## 2H-aluminum nitride, substitutional zirconium on the aluminum site, charge -1, spin 1, about C3v symmetry, nucleus: Al with 4 N at 1.86 to 1.93 Å, 2.84 Å from the atom with the most spin, mean of 3 alike
DFT-HSE06 results
remark: the isotropic part lacks core polarization
aluminum-27 A-tensor principal value closest to zero: 0.12 MHz
intermediate-magnitude principal value of the ²⁷Al hyperfine tensor: 1.45 MHz
largest-magnitude principal component of A(²⁷Al): 3.06 MHz

## CH3CH(CH2)CH3* → CH3C(CH2)CH3* + H* over the clean Al-terminated D023-ZrAl3(110) surface
r²SCAN+rVV10//rev-vdW-DF2 results
remark: not checked against measurements
surface reaction energy ΔE, each adsorbate in its own cell: 0.18 eV

## post-reaction complex of the ligand exchange TaH2F3 + AlH3 → TaH3F2 + AlH2F in the gas phase, singlet
r²SCAN-D4//ωB97X-D3(BJ) results
remark: not checked against measurements
298 K enthalpy referenced to the isolated reactants: -146.4 kJ/mol

## first transition state in the aqueous cleavage of the Si-O bond of Si(C(CH3)3)(OH)2-OSiH3 (a cluster model of a low-k film or a silane's monolayer) by water (helped by H3PO4), 3 further explicit waters, etchant at 1 mol/L, associative path; at this point: Si-O forms and 2 H transfers
B3LYP-D4/C-PCM results
Si–O_LG distance (LG: leaving group): 1.825 Å
magnitude of the imaginary vibrational frequency: 489 cm^-1
Si···O distance for the bond being formed: 2.079 Å
angle between the incoming and leaving groups at the reaction center: 168 degrees

## a-HfO2 functionalized with OH at 6.7 groups/nm², surface O atom (bonded to H and 3 Hf; 2.5 Å below the adsorbate-free surface's top heavy atom) beside intact adsorbed SiMe2Cl2, coverage 0.84 per nm²
PBEsol ΔSCF on r²SCAN+rVV10 geometries results
remark: its lab check passed, but had no case like this; one small patch, and a learned potential made the glass; at best metastable, as a reacted form is lower; a bond of the surface opens
O 1s binding energy (referenced to the vacuum level of the adsorbate-free surface, calibrated to one measured line): 536.92 eV
binding energy offset of the oxygen 1s photoemission peak from the substrate's own peak: 2.41 eV

## gaseous ZnPh, name: phenylzinc
binary-encounter-Bethe (BEB) theory on G0W0 levels//ωB97X-D3(BJ) results
remark: not checked against measurements
ionization rate constant Kiz for Maxwellian electrons at Te = 2 eV: 9.8e-16 m³/s
ionization rate constant Kiz for Maxwellian electrons at Te = 3 eV: 5.9e-15 m³/s
ionization rate constant Kiz for Maxwellian electrons at Te = 5 eV: 3.1e-14 m³/s
ionization rate constant Kiz for Maxwellian electrons at Te = 10 eV: 1.4e-13 m³/s

## thermal ALD of NiSi on Ni/Si-terminated NiSi(010) (axes b < a < c) from Ni(CH2CHCH2)Cp, then SiH2Cl2, doses: 10 Pa for 2 s then 100 Pa for 10 s, with 5 s purges
a mean-field microkinetic model on optB88-vdW//rev-vdW-DF2 (worse than guessing on published processes) results
remark: this model missed its lab check; growth from the precursor alone may be false; the precursor already loosens a ligand as it lands; the model has no sink for the precursor's carbon, so any that stays limits growth; some by-products' volatility is assumed; saturation is unsure, as dense layers rebuild the surface; self-limited growth, with solid C favoured; not yet steady
net growth per cycle of nickel at a deposition temperature of 100 °C: 0.43 atoms/nm²
net growth per cycle of silicon at a deposition temperature of 100 °C: 0.41 atoms/nm²

## amorphous In-Ga-Zn-O (In:Ga:Zn = 3:2:1), In atom (bonded to 5 O; 3.25 Å from the defect) at an O vacancy holding one H (charge +1; as H on metal; the missing O was bonded to 3 In; nearest metals In at 2.0 Å, In at 2.5 Å, In at 3.2 Å, In at 3.3 Å and Ga at 3.5 Å)
DFT-r2SCAN results
remark: such values missed their lab check, which had only other elements; a learned potential made the glass
¹¹⁵In quadrupolar coupling constant C_Q: 364 MHz
EFG tensor asymmetry: 0.06

## O transport along the coincidence interface of Ir(111) with TaN(0001) of WC type, N-terminated, matched at 16:13 surface cells, rotated by 13.9°, TaN strained by 2.7% and 2.7%
DFT-r2SCAN results
remark: this method missed its lab check; an idealized interface; metastable, as the host can rebuild around the defect; some host atoms leave their sites in the lowest form
segregation energy referenced to the solute's lowest-energy site in bulk Ir (negative values favor segregation): -2.27 eV

## near-interfacial P atom occupying one Si site in a stack of SiO2 on the polar planes of 4H-SiC, 2.3 Å into the amorphous SiO2 from interface 2, the C face, (000-1), of 4H-SiC against SiO2, at a site bonded to 1 C + 3 O
HISS results
remark: one site in one model; one charge is only metastable; its depth differs with its charge; the same calculation in HSE06 missed its lab check
thermodynamic transition level ε(+1/0) relative to the 4H-SiC valence band maximum: 4.50 eV

## transition state 3 for aqueous-phase rupture of the Si–N bond by OH⁻ in a Si(NH2)2F-NHSiH3 cluster representing silicon nitride, 6 further explicit waters, etchant at 1 mol/L, associative path; at this point: Si-N breaks and H transfer
B3LYP-D4/C-PCM results
Si–N_LG distance (LG: leaving group): 2.105 Å
magnitude of the imaginary vibrational frequency: 572 cm^-1

## the reaction Ir(acac)3* → Ir(CH3C(O)CC(CH3)O)(acac)2* + H* on Ir(211) precovered with 5.5 CO per nm², 1.82 nm² cell, acac: acetylacetonate
harmonic transition-state theory on rev-vdW-DF2 results
remark: this method missed its lab check on clean surfaces' barriers; any barrier to entering the layer is left out; may be too fast, as any rise to the separated fragments isn't counted
log₁₀ of the reaction probability per gas-surface collision at 300 °C, without blocking by the layer: 0.0

## bare Mo(110), surface Mo atom (bonded to 10 Mo, and to Cl of the adsorbate; level with the adsorbate-free surface's top heavy atom; one of 7 alike) beside reacted NbCl5 (split into Cl2Nb (on Mo) and 3 × Cl (on Mo)), coverage 0.89 per nm²
r²SCAN ΔSCF on r²SCAN+rVV10 geometries results
remark: its lab check passed, but had no case like this; other products may be lower
Mo 3d5/2 core-level binding energy relative to EF (calibrated against one experimental peak): 227.75 eV
binding energy offset of the molybdenum 3d5/2 photoemission peak from the substrate's own peak: -0.15 eV
initial-state Mo 3d5/2 chemical shift referenced to the substrate signal: -0.01 eV
final-state contribution to the Mo 3d5/2 core-level shift relative to the substrate peak: -0.14 eV

## low-cristobalite SiO2 (101) facet terminated by single silanols at 4.9/nm², surface O atom (bonded to H and Si, and to V of the adsorbate; donating an H bond to O; 0.1 Å below the adsorbate-free surface's top heavy atom) beside the adsorbed product of the step O-H* + VCl4 → O-VCl3* + HCl, coverage 0.61 per nm²
HSE06 ΔSCF on r²SCAN+rVV10 geometries results
remark: its lab check passed, but had no case like this; the product may have lower forms
O 1s binding energy (referenced to the vacuum level of the adsorbate-free surface, calibrated to one measured line): 539.04 eV
binding energy offset of the oxygen 1s photoemission peak from the substrate's own peak: 1.08 eV

## the gas-phase reaction cyclo[CH2CH2CHCHCHCHCHCH] → cyclo[CCCH2CH2CHCHCHCH] + H2
ωB97M(2)//PBE0-D3(BJ) results
remark: not checked against measurements
enthalpy change for the reaction at 298 K: 134.7 kJ/mol

## galena (lead sulfide) (#225), substitutional ruthenium on the lead site
DD-RSH-CAM results
remark: spin-orbit coupling matters here, and is left out; less sure for a partly filled d or f shell; this method missed its lab check
trap level Et − Ev (+/0): 0.35 eV
trap depth Ec − Et (+/0): 0.24 eV